Q: What does r²SCAN give for a dilute As impurity in orthorhombic Ir<sub>3</sub>Si<sub>4</sub> in Pnma, No. 62 (remark: it replaces Si; with a chemical potential of -0.45 eV for the replaced atom)?
A: The heat of solution from its element is 0.68 eV.

Q: What does r2SCAN with HSE06 band edges give for a Na<sub>Mg</sub> center in hexagonal MgNa<sub>6</sub>S<sub>4</sub> in P6<sub>3</sub>mc, No. 186?
A: The unpaired electrons (charge +1) is 0.00, the unpaired electrons (charge 0) is 1 and the unpaired electrons (charge -1) is 0.00.